{"formula": "Sc4Ti2O3N3", "sg": "P-3m1", "xc": "r2SCAN meta-GGA", "mean atomic volume [Å³ per atom]": 10.5}
{"formula": "CrSn4Ti", "sg": "P6222, No. 180", "xc": "r2SCAN meta-GGA", "mean atomic volume [Å³ per atom]": 21.9}
{"formula": "Al6Ba3La6O35Re4Sr6", "sg": "C2/m, No. 12", "xc": "r2SCAN meta-GGA", "mean atomic volume [Å³ per atom]": 12.8}
{"formula": "FeGaGe3Ni3", "sg": "Pm, No. 6", "xc": "DFT (PBEsol)", "mean atomic volume [Å³ per atom]": 13.0}